First-principles data

According to dielectric-dependent range-separated hybrid r2SCAN, Nb on Mo's site beside an adatom of H in free-standing monolayer 2H-MoSe2 (remark: the same atoms are lower as another defect; such values missed their lab check) has a (0/1−) charge transition level above the VBM of 2.12 eV, a (0/1−) charge transition level below the CBM of 0.32 eV and a position of the 0/-1 defect transition level relative to E<sub>vac</sub> of -3.87 eV.